{"compound": "Al7As5Sb2", "space_group": "R3m", "method": "r2SCAN", "lattice constant a [Å]": 4.115, "lattice constant c [Å]": 70.72}
{"compound": "In3GaAl4Sb7As", "space_group": "Pm", "method": "PBEsol", "volume [Å³/atom]": 30.3}
{"compound": "PtNbS4", "space_group": "P-3m1, #164", "system": "Sb on the S site (Sb_S) (next to 3 Nb), 1 in 16", "method": "rVV10", "density of states within about 0.4 eV of the Fermi level [states/eV per atom]": 0.359}
{"compound": "MnRbO2", "space_group": "P-1, #2", "method": "HSE06", "remark": "not the ground state", "lattice constant a [Å]": 6.559, "lattice constant b [Å]": 7.835, "lattice constant c [Å]": 8.482}